Simulation summary

Ir2Ni5Mo2 (P-1)
functional: DFT (r2SCAN)
average partial charge on molybdenum by Bader partitioning: 0.86 e
average partial charge on nickel by Bader partitioning: -0.07 e
average partial charge on iridium by Bader partitioning: -0.69 e

PuCs2I2Cl4 (C2/m)
functional: r2SCAN+U
average partial charge on cesium by Bader partitioning: 0.88 e
average partial charge on plutonium by Bader partitioning: 2.14 e
average partial charge on iodine by Bader partitioning: -0.57 e
average partial charge on chlorine by Bader partitioning: -0.69 e

Au8CuPt2 (C2/m)
functional: DFT (r2SCAN)
average partial charge on platinum by Bader partitioning: -0.09 e
average partial charge on copper by Bader partitioning: 0.45 e
average partial charge on gold by Bader partitioning: -0.03 e

RhRuMg2As2 (Ibam)
functional: DFT (r2SCAN)
average partial charge on magnesium by Bader partitioning: 1.61 e
average partial charge on ruthenium by Bader partitioning: -0.57 e
average partial charge on rhodium by Bader partitioning: -0.76 e
average partial charge on arsenic by Bader partitioning: -0.95 e

Ag2NaK3As2 (Pm)
functional: r2SCAN+rVV10
average partial charge on potassium by Bader partitioning: 0.74 e
average partial charge on sodium by Bader partitioning: 0.81 e
average partial charge on silver by Bader partitioning: -0.26 e
average partial charge on arsenic by Bader partitioning: -1.25 e

AgRu2P4O14 (P-1)
functional: DFT (r2SCAN)
average partial charge on silver by Bader partitioning: 0.77 e
average partial charge on ruthenium by Bader partitioning: 1.90 e
average partial charge on phosphorus by Bader partitioning: 3.88 e
average partial charge on oxygen by Bader partitioning: -1.43 e

CuNiMg2 (P4/mmm)
functional: DFT (r2SCAN)
average partial charge on magnesium by Bader partitioning: 1.56 e
average partial charge on nickel by Bader partitioning: -1.70 e
average partial charge on copper by Bader partitioning: -1.41 e

Ag4Pd2La3 (C2/m)
functional: DFT (r2SCAN)
average partial charge on lanthanum by Bader partitioning: 1.51 e
average partial charge on palladium by Bader partitioning: -1.04 e
average partial charge on silver by Bader partitioning: -0.61 e

Cs2PbN2O6Cl2 (I4_1/amd)
functional: DFT (r2SCAN)
average partial charge on cesium by Bader partitioning: 0.91 e
average partial charge on lead by Bader partitioning: 1.41 e
average partial charge on nitrogen by Bader partitioning: 0.89 e
average partial charge on chlorine by Bader partitioning: -0.73 e
average partial charge on oxygen by Bader partitioning: -0.59 e

HgGa4As4S (R3m)
functional: DFT (r2SCAN)
average partial charge on mercury by Bader partitioning: 0.43 e
average partial charge on gallium by Bader partitioning: 0.80 e
average partial charge on arsenic by Bader partitioning: -0.72 e
average partial charge on sulfur by Bader partitioning: -0.76 e

GaCuMgY (F-43m)
functional: DFT (r2SCAN)
average partial charge on yttrium by Bader partitioning: 1.49 e
average partial charge on magnesium by Bader partitioning: 1.53 e
average partial charge on copper by Bader partitioning: -1.32 e
average partial charge on gallium by Bader partitioning: -1.70 e

Cu2CeTlCl8 (Cmmm)
functional: r2SCAN+U
average partial charge on thallium by Bader partitioning: 0.81 e
average partial charge on cerium by Bader partitioning: 2.22 e
average partial charge on copper by Bader partitioning: 0.89 e
average partial charge on chlorine by Bader partitioning: -0.60 e

Pt5NiV4 (P4/mmm)
functional: DFT (r2SCAN)
average partial charge on vanadium by Bader partitioning: 1.14 e
average partial charge on nickel by Bader partitioning: 0.31 e
average partial charge on platinum by Bader partitioning: -0.97 e

Mg5Ca (P6/mmm)
functional: DFT (r2SCAN)
average partial charge on calcium by Bader partitioning: 1.32 e
average partial charge on magnesium by Bader partitioning: 0.58 e

IrRhSr2 (Cm)
functional: r2SCAN+rVV10
average partial charge on strontium by Bader partitioning: 1.02 e
average partial charge on rhodium by Bader partitioning: -0.84 e
average partial charge on iridium by Bader partitioning: -1.19 e

SnTl2Br6 (I4/m)
functional: r2SCAN+rVV10
average partial charge on thallium by Bader partitioning: 0.74 e
average partial charge on tin by Bader partitioning: 1.79 e
average partial charge on bromine by Bader partitioning: -0.55 e

MgN2Cl2 (C2/m)
functional: r2SCAN+rVV10
average partial charge on magnesium by Bader partitioning: 1.74 e
average partial charge on nitrogen by Bader partitioning: 0.00 e
average partial charge on chlorine by Bader partitioning: -0.86 e

C13H8ClF2NO (P-1)
functional: r2SCAN+rVV10
average partial charge on carbon by Bader partitioning: 0.23 e
average partial charge on hydrogen by Bader partitioning: 0.15 e
average partial charge on oxygen by Bader partitioning: -1.25 e
average partial charge on nitrogen by Bader partitioning: -1.34 e
average partial charge on chlorine by Bader partitioning: -0.23 e
average partial charge on fluorine by Bader partitioning: -0.69 e

MnCuTeSe (R3m)
functional: r2SCAN+rVV10
average partial charge on copper by Bader partitioning: 0.29 e
average partial charge on manganese by Bader partitioning: 1.08 e
average partial charge on tellurium by Bader partitioning: -0.38 e
average partial charge on selenium by Bader partitioning: -0.98 e

Zn2AuMg4Ba (R-3m)
functional: DFT (r2SCAN)
average partial charge on barium by Bader partitioning: 1.10 e
average partial charge on magnesium by Bader partitioning: 1.27 e
average partial charge on gold by Bader partitioning: -2.89 e
average partial charge on zinc by Bader partitioning: -1.64 e

C10H10N8 (P21/c)
functional: r2SCAN+rVV10
average partial charge on carbon by Bader partitioning: 0.69 e
average partial charge on hydrogen by Bader partitioning: 0.25 e
average partial charge on nitrogen by Bader partitioning: -1.18 e

Zn2Rb2Te3 (C2/m)
functional: r2SCAN+rVV10
average partial charge on rubidium by Bader partitioning: 0.78 e
average partial charge on zinc by Bader partitioning: 0.58 e
average partial charge on tellurium by Bader partitioning: -0.91 e

TaSr3NaS6 (R-3c)
functional: DFT (r2SCAN)
average partial charge on sodium by Bader partitioning: 0.86 e
average partial charge on strontium by Bader partitioning: 1.56 e
average partial charge on tantalum by Bader partitioning: 2.26 e
average partial charge on sulfur by Bader partitioning: -1.30 e

CuLa2N2F2 (I4/mmm)
functional: DFT (r2SCAN)
average partial charge on lanthanum by Bader partitioning: 2.04 e
average partial charge on copper by Bader partitioning: 0.67 e
average partial charge on nitrogen by Bader partitioning: -1.53 e
average partial charge on fluorine by Bader partitioning: -0.85 e

Ca3AuSn3 (C2/m)
functional: DFT (r2SCAN)
average partial charge on calcium by Bader partitioning: 1.38 e
average partial charge on gold by Bader partitioning: -1.29 e
average partial charge on tin by Bader partitioning: -0.95 e

PbSrLi2Sb2 (P-3m1)
functional: r2SCAN+rVV10
average partial charge on lithium by Bader partitioning: 0.87 e
average partial charge on strontium by Bader partitioning: 1.42 e
average partial charge on lead by Bader partitioning: 0.15 e
average partial charge on antimony by Bader partitioning: -1.65 e

Zr2SnN (R-3m)
functional: DFT (r2SCAN)
average partial charge on zirconium by Bader partitioning: 1.49 e
average partial charge on tin by Bader partitioning: -0.99 e
average partial charge on nitrogen by Bader partitioning: -1.99 e

Zr2PTe2 (R-3m)
functional: r2SCAN+rVV10
average partial charge on zirconium by Bader partitioning: 1.70 e
average partial charge on phosphorus by Bader partitioning: -1.83 e
average partial charge on tellurium by Bader partitioning: -0.79 e

Al3Sr2O6F (P-1)
functional: DFT (r2SCAN)
average partial charge on strontium by Bader partitioning: 1.67 e
average partial charge on aluminum by Bader partitioning: 2.56 e
average partial charge on oxygen by Bader partitioning: -1.69 e
average partial charge on fluorine by Bader partitioning: -0.86 e

Ba2H3F18AsB2 (P6_3/mmc)
functional: DFT (r2SCAN)
average partial charge on barium by Bader partitioning: 1.82 e
average partial charge on boron by Bader partitioning: 2.52 e
average partial charge on arsenic by Bader partitioning: 3.29 e
average partial charge on hydrogen by Bader partitioning: 0.76 e
average partial charge on fluorine by Bader partitioning: -0.79 e

HoPr2K3S6 (C2/m)
functional: r2SCAN+rVV10
average partial charge on potassium by Bader partitioning: 0.81 e
average partial charge on praseodymium by Bader partitioning: 1.97 e
average partial charge on holmium by Bader partitioning: 1.98 e
average partial charge on sulfur by Bader partitioning: -1.39 e

Sc2YSiC (P4/mmm)
functional: DFT (r2SCAN)
average partial charge on yttrium by Bader partitioning: 1.62 e
average partial charge on scandium by Bader partitioning: 1.53 e
average partial charge on silicon by Bader partitioning: -2.30 e
average partial charge on carbon by Bader partitioning: -2.37 e